Task: estimate the MACE-MPA-0 (machine-learned potential) result for Be2Cd3STe4 (Imm2).
Answer: cell volume per atom 28 A^3/atom

Task: estimate the r²SCAN+D3(BJ) result for SnCu2Cl6 (R-3).
Answer: cell volume per atom 23 A^3/atom

Q: What does HSE06 give for LiTa2 (P21/m)?
A: The cell volume per atom is 18 A^3/atom.

Q: What does HSE06 give for K2YBiSe4 (P2/m)?
A: The cell volume per atom is 30 A^3/atom.

Task: estimate the LDA result for CuGeP2 (I-42d) (ε_biax = -1% in the (001) plane).
Answer: cell volume per atom 18 A^3/atom

Task: estimate the r2SCAN result for Pb4SnTe5 (R-3m) (-3% biaxial strain in the (0001) plane).
Answer: cell volume per atom 33 A^3/atom

Task: estimate the LDA result for NiZnP (P4/nmm).
Answer: cell volume per atom 12 A^3/atom

Task: estimate the r2SCAN result for CdPt2In (Pmm2).
Answer: cell volume per atom 17 A^3/atom